Simulation summary

PBEsol on HSE06 geometries run on SiO₂/Si₀.₇₅Ge₀.₂₅(110) strained to Si, Si dangling bond (backed by two O and one Si) with added Cl (charge 0; 1.8 Å into the amorphous SiO2 from the interface; nearest its centre are Cl at 1.0 Å, Si at 1.0 Å and O at 2.1 Å) in a stack (remark: atoms' shifts narrowly missed their lab check; one small model of the interface) finished: defect-induced initial-state ΔE_B(Si 2p) for one atom at a distance of 3.9 Å from the defect center = 0.06 eV, defect-induced initial-state ΔE_B(O 1s) for one atom at a distance of 4.1 Å from the defect center = -0.01 eV, defect-induced initial-state ΔE_B(Si 2p) for one atom at a distance of 4.2 Å from the defect center = -0.01 eV, defect-induced initial-state ΔE_B(O 1s) for one atom at a distance of 4.3 Å from the defect center = 0.00 eV, defect-induced initial-state ΔE_B(O 1s) for one atom at a distance of 4.4 Å from the defect center = 0.05 eV
PBEsol on HSE06 geometries run on Si₄O₅N₂/Si(001) interface, Si dangling bond (backed by three Si, a centre of the Pb family) with N in place of the Si (charge 0; 0.8 Å into the Si from the interface; nearest its centre are N at 0.0 Å, Si at 1.8 Å and Si at 1.8 Å) in a stack (remark: atoms' shifts narrowly missed their lab check; one small model of the interface) finished: mean initial-state Si 2p core-electron binding energy shift (ΔCEBE) induced by the defect on 3 atoms lying 3.6 Å from its centre = 0.04 eV, defect-induced Si 2p XPS binding energy shift in the initial-state approximation, averaged over the 2 atoms forming the lower-valued of 2 sets located 3.7 Å from the center of the defect = 0.05 eV, defect-induced Si 2p core-level binding energy shift (initial-state approximation, single atom at 3.7 Å from the defect centre, higher-valued of 2 groups there) = 0.12 eV, defect-induced initial-state ΔE_B(O 1s) for one atom at a distance of 3.7 Å from the defect center = -0.10 eV, defect-induced initial-state ΔE_B(O 1s) for one atom at a distance of 3.8 Å from the defect center = -0.09 eV, defect-induced initial-state ΔE_B(Si 2p) for one atom at a distance of 3.8 Å from the defect center = 0.08 eV